Calculated properties

With TASK, we obtain for a (1 0 0) slab of MgH$_2$OCl$_2$ (space group Pnma) (8.8 Å film) a theoretical band gap of 7.36 eV.
With BEEF-vdW, we obtain for a (0 0 1) slab of intermetallic Ag$_4$Zn$_2$Ga$_5$ (space group C2/m) (6.3 Å film) (remark: doubtful: it includes the strain energy of another functional's geometry) a surface energy of 0.64 J/m².